Calculated properties

bare TiN(100) vs. a-SiO2, σ(OH) = 4.1 nm⁻², initial uptake of MoOF4 after the inhibitor aniline (100 Pa; a layer with a one-molecule gap in each cell wherever it stays), p_precursor = 10 Pa | transition-state theory on r2SCAN+rVV10 (no better than guessing on published processes) (remark: this method missed its lab check on sticking probabilities; first steps on ideal surfaces, not a film's selectivity; one patch of a glass that a learned potential made; the slab has a lower form; this approach missed its lab check on selectivity; uptake on TiN(100) may be too high) | log₁₀ of the uptake-rate ratio of TiN(100) to SiO2 at 250 °C: 0.0 | log₁₀ of the uptake-rate ratio of TiN(100) to SiO2 at 400 °C: 0.5 | log₁₀ of the uptake-rate ratio of TiN(100) to SiO2 at 550 °C: 1.1